gas-phase reaction of Ru(C6H6) with CH3OH giving the oxidative-addition product RuH(C6H6)(CH3O) by r²SCAN-D4//ωB97X-D3(BJ) (ωB97X-V for some structures) (remark: the same calculation in ωB97M-V missed its lab check on activation energies) → activation enthalpy at 298 K (from separated reactants, triplet path) -13.5 kJ/mol
an interstitial O2 molecule in amorphous In-Ga-Zn oxide (In:Ga:Zn = 2:3:1) by DD-PBE0 (remark: a learned potential made the glass; not checked against measurements, and a related check on crystals missed) → standard deviation over sites beside voids of the transition level (0/-2) 0.15 eV, standard deviation over sites beside voids of the transition level (0/-1) 0.23 eV, standard deviation over sites beside voids of the transition level (-1/-2) 0.26 eV
(101)-oriented α-cristobalite SiO2 with 4.9 single surface silanol groups per square nanometer, etch step (*O)3Si(CH3) + HF(g) → (*O)2SiF(CH3) + *OH (HF breaking the Si-O back bond), 1.63 nm² surface cell by transition-state theory on r²SCAN+rVV10 (remark: this method missed its lab check on barriers) → log10 of the rate of crossing the barrier in s⁻¹ (from the gas at 1 Torr, per free site, 25 °C) -13.6, log10 of the rate of crossing the barrier in s⁻¹ (from the gas at 1 Torr, per free site, 250 °C) -6.8, log10 of the rate of crossing the barrier in s⁻¹ (from the gas at 1 Torr, per free site, 600 °C) -3.1, log10 of the rate constant of crossing the barrier in s⁻¹ (from the adsorbed state, 25 °C) -13.5, log10 of the rate constant of crossing the barrier in s⁻¹ (from the adsorbed state, 250 °C) -2.5, log10 of the rate constant of crossing the barrier in s⁻¹ (from the adsorbed state, 600 °C) 3.4
non-crystalline Al2O3 carrying 7.2 OH per nm² of surface, C atom (bonded to 3 H and C) of intact adsorbed HNEtMe, adsorption density 0.90 nm⁻² by r²SCAN ΔSCF on r²SCAN+rVV10 geometries (remark: not checked against measurements; one small patch, and a learned potential made the glass; the surface is metastable, as it has a lower form) → core-level C 1s binding-energy shift (relative to C bonded to 3 H and C in gaseous HNEtMe) 0.03 eV, initial-state part of the C 1s shift (relative to C bonded to 3 H and C in gaseous HNEtMe) 0.81 eV, final-state (screening) part of the C 1s shift (relative to C bonded to 3 H and C in gaseous HNEtMe) -0.78 eV
molybdenum (Mo) (Im-3m), Ag solute substituting for Mo at the screw dislocation with Burgers vector 1/2⟨111⟩, 1/2⟨111⟩ dislocation, line along ⟨111⟩, one defect every 8.1 Å along the dislocation by GGA-PBEsol → distance from Ag to its nearest atom (in the bulk) 2.76 Å, Löwdin charge of Ag (in the bulk) 0.55 e
InGaZnO4 in the amorphous phase, Zn atom (bonded to 5 O; 2.44 Å from the defect) at interstitial H (charge +1; as a hydroxyl; nearest metals Zn at 2.4 Å, Zn at 2.5 Å, Zn at 2.5 Å, In at 2.7 Å and Ga at 2.9 Å) by LAK on r²SCAN geometries (remark: such values missed their lab check; a learned potential made the glass) → quadrupole coupling C_Q of ⁶⁷Zn 24.3 MHz
WSe2 bilayer in the fully eclipsed AA configuration (AbA AbA), under a normal load of 2 GPa, stacking sequence read from the bottom, uppercase = anion by r²SCAN+rVV10 (remark: not checked against measurements) → energy (enthalpy) relative to AbA BcB stacking 135.98 meV per unit cell, interlayer spacing between the facing atomic planes 3.611 Å
clean ruthenium (0001) surface, reaction Ru(C6H6)(chd) → Ru(chd)* + C6H6* (Ru(C6H6)(chd) = (benzene)(1,3-cyclohexadiene)ruthenium) at a full inhibitor layer of acetic acid (bound by AcOH → C2H3O2* + ½ H2; 7.6 per nm²), cell footprint 1.57 nm², gas pressure set to 10 Pa by transition-state theory on rev-vdW-DF2//r²SCAN+rVV10 (remark: not checked against measurements; a structure isn't fully relaxed; a surface atom is drawn up, over an unknown barrier; from a constrained structure, not a true saddle; the final products' energy is unknown; the top may be a constrained point on the way into the layer; with estimated vibrations) → log10 of the net rate per site in s⁻¹, ignoring competing reactions (150 °C) -67.6, log10 of the net rate per site in s⁻¹, ignoring competing reactions (250 °C) -54.9, log10 of the net rate per site in s⁻¹, ignoring competing reactions (350 °C) -46.2
monoclinic HfO2 (P21/c), Na on Hf's site, net spin 1 μB at charge 0 and 0 μB at charge -1, in a metastable form at charge 0 by HISS (remark: such values missed their lab check) → relaxation energy (charge 0, from the geometry of charge -1) 1.55 eV, Huang Rhys factor (charge 0, from the geometry of charge -1) 45, effective phonon energy (charge 0, along the 0/-1 configuration coordinate) 30 meV, relaxation energy (charge -1, from the geometry of charge 0) 1.59 eV, Huang Rhys factor (charge -1, from the geometry of charge 0) 42, effective phonon energy (charge -1, along the 0/-1 configuration coordinate) 34 meV
Cl loss from TiCl3* to give TiCl2* and Cl* on the Si-terminated (210) facet of TiSi (axis convention b < c < a) by r²SCAN+rVV10//rev-vdW-DF2 (remark: the same calculation in rev-vdW-DF2 missed its lab check) → activation barrier from the adsorbed reactant 0.67 eV
AlBr2I adsorbed on Al-terminated γ-TiAl(110) by r²SCAN+rVV10//rev-vdW-DF2 (remark: the same calculation in rev-vdW-DF2 missed its lab check on binding energies; the slab's lower magnetic state isn't used) → harmonic free energy of adsorption at 10 Pa (200 °C) -0.94 eV, harmonic free energy of adsorption at 10 Pa (300 °C) -0.67 eV, harmonic free energy of adsorption at 10 Pa (400 °C) -0.41 eV
La-doped polar orthorhombic Hf0.5Zr0.5O2 (Pca2₁) with La on 12.5% of cation sites and charge-compensating vacancies on 3.12% of O sites, unstressed, one Hf14Zr14La4O62 special quasi-random structure, single-domain, long axis labelled 1, positive 3 along the polarization relative to the fluorite parent phase by r²SCAN+rVV10 (remark: not checked against measurements) → elastic constant C44 68 GPa, elastic constant C55 59 GPa, elastic constant C66 80 GPa
Si2ON2 (Cmc21), Zr on Si's site by r²SCAN with HSE06 band edges → highest stable charge 1 e, lowest stable charge -2 e
otherwise bare Ge(001)-(2×1), reaction SiH2CH3* → SiH2* + CH3* (decomposition of an adsorbed fragment; the group's CH3 moves to a surface Ge atom that is two bonds from its site, and its Si atom bonds to a surface Ge atom that is two bonds from its site) at the two atoms of one dimer (Ge-SiH2CH3 and Ge-H), 2.56 nm² surface cell by r²SCAN+rVV10 (remark: a state with two lone dangling bonds may have a lower, spin-polarized form) → length of the new C-Ge bond in the product 1.97 Å, length of the new Si-Ge bond in the product 2.46 Å
gas-phase dissociative electron attachment e⁻ + Hnacnac → CH3NC(CH3)CHCCH3 + NHMe⁻, parent molecule: N,N'-dimethyl-2,4-pentanediimine (enamine) by B2GP-PLYP-D3(BJ)//ωB97X-D3(BJ) (remark: not checked against measurements) → thermochemical threshold energy at 0 K 4.08 eV
ZnO (P63mc), wurtzite structure, in shear on (10-11) along [-12-10], other stresses relaxed by r2SCAN meta-GGA → lowest phonon frequency (over a small supercell's wavevectors without the translations, negative if imaginary, at 24.5% shear strain) 1.86 THz
the aqueous cleavage of the Si-O bond of Si(OSiH3)2F-OSiH3 (a cluster model of SiO2) by HF2⁻ with NH4⁺, 3 further explicit waters, etchant at 1 mol/L, its parts already together, associative path by ωB97M-V/C-PCM//B3LYP-D4 (remark: this method missed its lab check; the change with temperature is unreliable) → log10 of the Eyring rate per bond in s⁻¹ (80 °C, 1 mol/L of preassociated etchant) 2.2
Ga-substituted Al0.67Sc0.33N in the layered hexagonal phase, kept flat, with Ga at 16.7% cation-site occupancy, 0% biaxial strain relative to the wurtzite phase's (0001) plane, one Al24Sc16Ga8N48 SQS cell by HSE06 on r²SCAN+rVV10 geometries (remark: not checked against measurements) → energy relative to the wurtzite film 268.1 meV per formula unit
gaseous TeBr by ωB97M-V//PBE0-D3(BJ) (remark: spin-orbit coupling is treated only roughly) → ground-state spin multiplicity 2
m-phase HfO2 (P21/c) with a tellurium content of 3.12% of all cations, fully relaxed Hf31TeO64 supercell, one special quasi-random structure by HSE06 on r²SCAN+rVV10 geometries (remark: not checked against measurements) → highest filled level relative to the polar Pca21 phase's (aligned at the anions) -0.06 eV, lowest empty level relative to the polar Pca21 phase's (aligned at the anions) -0.25 eV
fluorinated m-HfO2(-111) with 18.3 F/nm², reaction Hf(hfac)2* + 2 F* → Hf vacancy + HfF2(hfac)2(g) at a top Hf atom (originally bonded to already come out onto the surface, 6.3 Å from its site, and has 6 F), rebuilt surface, 1.31 nm² simulation cell by r²SCAN+rVV10 (remark: not checked against measurements; crowded by its periodic images; the surface has many rebuilt forms, and lower ones may exist; the surface is metastable, as it has a lower form) → desorption energy of the etch product 3.82 eV
dangling orbital on indium coordinated by two P and one O in the vicinity of the interface that HfO2 forms with the In-terminated (001) surface of InP, 0.9 Å into the InP from interface 2, the lower cation-terminated (001) face of InP against HfO2, total charge +1, reaction: In-H + H in a bond of the channel → bare In + H2 by HISS + transition-state theory with a kT/h prefactor (remark: one path at one site in one model; the bonds that change differ from those named; the reactants have a lower arrangement; not checked against measurements) → log10 of the zero-point-corrected forward rate per second (at 125 °C) 6.8, log10 of the zero-point-corrected forward rate per second (at 400 °C) 9.5
elemental silicon (Si), cobalt hopping between interstitial positions, path: the lowest for long-range travel, charge 0 by r2SCAN meta-GGA (remark: a rival form or path lies close; a doubtful electronic state; this method missed its lab check) → migration barrier at a hydrostatic volume change of -1.5% 0.286 eV, migration barrier at a hydrostatic volume change of +1.5% 0.195 eV, migration barrier at +2% biaxial strain in the (001) plane in the most favourable orientation 0.146 eV, migration barrier at -1% strain under uniaxial stress along [110] in the most favourable orientation 0.244 eV, migration barrier at +1% strain under uniaxial stress along [110] in the most favourable orientation 0.209 eV
polar orthorhombic (Pca21) HfO2 with uncompensated vacancies on 3.12% of the O sites, (111) film at -2% biaxial strain, Hf32O62 cell by HSE06 on r²SCAN+rVV10 geometries (remark: not checked against measurements) → theoretical band gap (counting any defect levels) 2.27 eV